L12 PtCu3, +1.5% uniaxial strain along [110]; LDA (VWN); computed band gap: 0.0 eV [expt.: unstrained PtCu3 (ordered L1_2, Pm-3m): band gap = 0 eV (metallic, no gap)]